Calculated properties

rock-salt lithium chloride by r2SCAN+rVV10 → density 2.15 g/cc, formation energy ΔEcp relative to the most competing phases -2022 meV/atom, cohesive energy per atom 3.59 eV/atom; vs measured: density 2.07 g/cm³ (theoretical density), cohesive energy 164.8 kcal/mol
ThSn2 (Cmcm, orthorhombic) by isotropic Eliashberg theory in PBEsol → superconducting critical temperature Tc from the isotropic Eliashberg equations 0.0 K